hydroxylated m-HfO2(-111), OH_t = 2.3 nm⁻² and OH_br = 2.3 nm⁻² (t = terminal, br = bridging), reaction O-H* + Mn(EtCp)2 → O-Mn(EtCp)* + EtCpH (first ligand exchange), 1.31 nm² simulation cell | r2SCAN+rVV10 (remark: not checked against measurements) | desorption energy of the gaseous product: 0.54 eV